Within r2SCAN+rVV10, Ba3Pd2Bi7 in Cmmm is found to have a single-crystal elastic constant C44 of 13.3 GPa, a single-crystal elastic constant C55 of 18.4 GPa and a single-crystal elastic constant C66 of 11.3 GPa.
V11Ge8 in Pnma was studied in r2SCAN meta-GGA, where its single-crystal elastic constant C11 equals 267 GPa, its single-crystal elastic constant C12 equals 46.5 GPa, its single-crystal elastic constant C13 equals 74.6 GPa, its single-crystal elastic constant C22 equals 278 GPa, its single-crystal elastic constant C23 equals 41.5 GPa and its single-crystal elastic constant C33 equals 292 GPa.
Within r2SCAN meta-GGA, Mg5Pd6Pt in Immm is found to have a single-crystal elastic constant C44 of 69.5 GPa, a single-crystal elastic constant C55 of 62.3 GPa and a single-crystal elastic constant C66 of 70.1 GPa.
Within r2SCAN+U, MnCr3(PO4)4 in Pm is found to have a single-crystal elastic constant C46 of 8.7 GPa.
Y2HfO5 in C2/c was studied in r2SCAN meta-GGA, where its single-crystal elastic constant C46 equals 8.3 GPa.
Sr2PtAuIn4 in Amm2 was studied in r2SCAN meta-GGA, where its single-crystal elastic constant C11 equals 84.6 GPa, its single-crystal elastic constant C12 equals 56.9 GPa, its single-crystal elastic constant C13 equals 26.1 GPa, its single-crystal elastic constant C22 equals 107 GPa, its single-crystal elastic constant C23 equals 43.6 GPa and its single-crystal elastic constant C33 equals 69.3 GPa.
Within r2SCAN+rVV10, Ta3WSe8 in Cm is found to have a single-crystal elastic constant C46 of -10.4 GPa.
Within r2SCAN+rVV10, Co2MnSe6 in C2/m is found to have a single-crystal elastic constant C44 of 33.2 GPa, a single-crystal elastic constant C55 of 9.0 GPa, a single-crystal elastic constant C66 of 8.5 GPa, a single-crystal elastic constant C15 of -0.3 GPa, a single-crystal elastic constant C25 of 1.3 GPa and a single-crystal elastic constant C35 of 10.7 GPa.
LiPr2(CN2)2F3 in C2/c was studied in r2SCAN meta-GGA, where its single-crystal elastic constant C46 equals 4.1 GPa.
Na2CS3 in C2/c was studied in r2SCAN meta-GGA, where its single-crystal elastic constant C11 equals 26.4 GPa, its single-crystal elastic constant C12 equals 11.9 GPa, its single-crystal elastic constant C13 equals 16.0 GPa, its single-crystal elastic constant C22 equals 35.2 GPa, its single-crystal elastic constant C23 equals 9.0 GPa and its single-crystal elastic constant C33 equals 27.3 GPa.
NiCu5Zn in Cm was studied in r2SCAN meta-GGA, where its single-crystal elastic constant C11 equals 248 GPa, its single-crystal elastic constant C12 equals 141 GPa, its single-crystal elastic constant C13 equals 104 GPa, its single-crystal elastic constant C22 equals 207 GPa, its single-crystal elastic constant C23 equals 142 GPa and its single-crystal elastic constant C33 equals 246 GPa.
Na3NiH5 in Cmcm was studied in r2SCAN meta-GGA, where its single-crystal elastic constant C11 equals 53.7 GPa, its single-crystal elastic constant C12 equals 19.4 GPa, its single-crystal elastic constant C13 equals 15.6 GPa, its single-crystal elastic constant C22 equals 61.9 GPa, its single-crystal elastic constant C23 equals 20.2 GPa and its single-crystal elastic constant C33 equals 77.0 GPa.
hexagonal WO3 in P6/mmm was studied in r2SCAN meta-GGA, where its single-crystal elastic constant C11 equals 406 GPa, its single-crystal elastic constant C12 equals 96.3 GPa, its single-crystal elastic constant C13 equals 35.6 GPa, its single-crystal elastic constant C33 equals 614 GPa and its single-crystal elastic constant C44 equals 64.8 GPa.
Within r2SCAN+rVV10, ordered YSb0.25As0.75 in Cmmm is found to have a single-crystal elastic constant C44 of 39.5 GPa, a single-crystal elastic constant C55 of 80.9 GPa and a single-crystal elastic constant C66 of 39.4 GPa.
Within r2SCAN+U, Mn6OF11 in C2 is found to have a single-crystal elastic constant C44 of 24.0 GPa, a single-crystal elastic constant C55 of 46.7 GPa, a single-crystal elastic constant C66 of 23.2 GPa, a single-crystal elastic constant C15 of 1.5 GPa, a single-crystal elastic constant C25 of 28.6 GPa and a single-crystal elastic constant C35 of 3.2 GPa.
Ti5Nb2Mo5 in C2/m was studied in r2SCAN meta-GGA, where its single-crystal elastic constant C44 equals 75.0 GPa, its single-crystal elastic constant C55 equals 66.9 GPa, its single-crystal elastic constant C66 equals 28.9 GPa, its single-crystal elastic constant C15 equals -11.5 GPa, its single-crystal elastic constant C25 equals 16.4 GPa and its single-crystal elastic constant C35 equals -4.5 GPa.